First-principles data

Q: What does r2SCAN + T-matrix and Boltzmann transport give for a Ni$_\text{i}$ center in 3C-silicon carbide (F$\bar{4}$3m) (neutral defects at 1e20 cm⁻³) (remark: this method missed its lab check; may not be converged in the phonon mesh)?
A: The drop in κ$_{lat}$ at T = 300 K is 53 % and the defect-induced thermal resistivity at 300 K is 2.2 m K/kW.